First-principles data

| Crystal | Symmetry | Theory | Computed absorption onset relative to the band gap [eV] | Birefringence value (Δn) at λ = 589 nm | Refractive index at 589 nm |
|---|---|---|---|---|---|
| InKBr2 | Cmcm | an independent-particle absorption spectrum (r2SCAN, shifted to HSE06's gap) | 0.14 | 0.800 | 2.58 |
| Pb4Lu2O7 | P-42m | an independent-particle absorption spectrum (r2SCAN, shifted to HSE06's gap) | 0.10 | 0.113 | 2.43 |